Simulation summary

the reaction Al(CH3)2* + MoO2I2* → Al(CH3)2I* + MoO2I* on Mo(111) | harmonic transition-state theory on rev-vdW-DF2 (remark: this method missed its lab check on barriers; a pose with a barely broken bond is lower; the barrier may be far too high, as the path may not begin at the reactant's lowest pose; the path's real top is probably higher; only an estimate, as no saddle converged) | log10 of the backward rate constant in s⁻¹ (300 °C, per site at unit coverages) 1.7
reaction Cu(CH3N(CH3)CH2C(CH3)O)(dmap)* → Cu(dmap)* + CH3N(CH3)CH2C(CH3)O* on Al/Cu-terminated θ-CuAl2(101), dmap: 1-dimethylamino-2-propoxide | harmonic transition-state theory on optB88-vdW//rev-vdW-DF2 (remark: the same calculation in rev-vdW-DF2 missed its lab check on barriers) | log10 of the backward rate constant in s⁻¹ (300 °C, per site at unit coverages) -0.6
reaction NiCp(NO)* → Ni(NO)* + (Cp)* on Al-terminated NiAl(100) | harmonic transition-state theory on rev-vdW-DF2 (remark: this method missed its lab check on barriers; it probably has a faster way to split; no saddle, and the path may rise further) | log10 of the backward rate constant in s⁻¹ (300 °C, per site at unit coverages) 6.8 | log10 of the reaction probability per collision from the gas (300 °C) 0.0
reaction Ru(CH3)Cp(CO)2* + O* → Ru(CH3)(CO)2* + cyclo[CH(O)CHCHCHCH]* on Ru(0001) | harmonic transition-state theory on rev-vdW-DF2 (remark: this method missed its lab check on barriers; a ligand is bound by another atom than usual; only an estimate, as no saddle converged) | log10 of the backward rate constant in s⁻¹ (300 °C, per site at unit coverages) 1.2
reaction Ta((CH3)3CN)(N(CH3)2)* → Ta(N(CH3)2)* + (CH3)3CN* on Al-terminated Al3Ta(110) precovered with 17.2 Al per nm², periodic surface cell of 1.4 square nanometres | harmonic transition-state theory on RPBE//rev-vdW-DF2 (remark: the surface itself rearranges; an adsorbed state may be short-lived; the barrier may be too high, as the path starts above the reactants' lowest state; the saddle has no imaginary mode on a rigid slab; a lower path, on which other bonds change too, may exist) | log10 of the backward rate constant in s⁻¹ (300 °C, per site at unit coverages) 2.0
reaction NH3* → NH2* + H* on Ir(111) precovered with 1.9 hfac per nm², 1.61 nm² cell, hfac: hexafluoroacetylacetonate | harmonic transition-state theory on RPBE//rev-vdW-DF2 (remark: the layer rearranges into a higher form than its reference, and a lower one may exist) | log10 of the backward rate constant in s⁻¹ (300 °C, per site at unit coverages) 7.6
elementary step cyclo[CH(SiH3)CHCHCHCH]* → (Cp)* + SiH3* on Ni/Si-terminated (010) NiSi in the b < a < c axis convention | harmonic transition-state theory on RPBE//rev-vdW-DF2 (remark: a pose with a barely broken bond is lower) | log10 of the backward rate constant in s⁻¹ (300 °C, per site at unit coverages) 0.7
surface reaction SiH3Cl* ⟶ SiH2Cl* + H* over Si-terminated MnP-type RhSi (011) (b < a < c) bearing 12.6 Si per nm² of precoverage, periodic surface cell of 1.58 square nanometres | harmonic transition-state theory on RPBE//rev-vdW-DF2 (remark: the search may have missed a lower arrangement of the layer) | log10 of the backward rate constant in s⁻¹ (300 °C, per site at unit coverages) 2.6 | log10 of the reaction probability per collision from the gas (300 °C) -8.6